Computed values

r2SCAN+rVV10 run on monoclinic mercuric sulfide (HgS) (space group C2/c) finished: density = 8.09 g/cm³, energy above competing phases = 11 meV/atom, cohesive energy = 2.14 eV/atom; vs experiment: HgS (cinnabar, P3121): density = 8.187 g/cm³ (298 K, X-ray density); HgS (phase not stated): cohesive energy = 391 kJ/mol (heats of formation)
DFT-r2SCAN run on monoclinic Mn₃FeNi₆ (space group C2/m) finished: density = 8.22 g/cm³, energy above competing phases = 106 meV/atom, cohesive energy = 4.35 eV/atom, states at Fermi level = 0.56 per eV per atom